HSE06 run on TlPbGeO3F (P-6m2), at 10 GPa finished: a-axis lattice constant = 5.545 angstrom, lattice parameter c = 4.542 angstrom, density ρ = 7.567 g cm⁻³, average nearest-neighbour interatomic distance = 1.992 angstrom, shortest bond length from Pb to its first coordination sphere = 2.271 angstrom, longest Pb–neighbour distance in the first coordination sphere = 2.271 angstrom
LDA run on trigonal Ge2SnS2Te (P-3m1, #164) (remark: doubtful: the gap is so narrow that the bands may be crossed or inverted) finished: computed band gap = 0.03 eV
HSE06 run on AlBN2 (P3m1) finished: computed band gap = 5.50 eV
HSE06 run on rhombohedral YLuC3N6 (R3, #146) finished: computed band gap = 4.90 eV